Formula	Case	Functional	Remark	-1/-2 trap level above the Si<sub>0.5</sub>Ge<sub>0.5</sub> valence band edge [eV]
V_Si near the SiO<sub>2</sub>/Si<sub>0.5</sub>Ge<sub>0.5</sub>(001) interface (Si<sub>0.5</sub>Ge<sub>0.5</sub> pseudomorphic to Si)	0.9 Å into the Si0.5Ge0.5 from interface 1, at a site bonded to 1 Ge + 2 O + 1 Si	r²SCAN	one site in one model; one charge is only metastable; the defect moves or rebonds away from this site; the same calculation in HSE06 missed its lab check	1.63